First-principles data

Ti5Ga in Cmmm / GGA-PBEsol / theoretical density 5.333 g/cm^3 / average nearest-neighbour interatomic distance 2.810 Å / cell length a 3.983 Å / lattice parameter b 12.19 Å / lattice parameter c 3.966 Å / average Ti-site bond length (first coordination sphere) 2.936 Å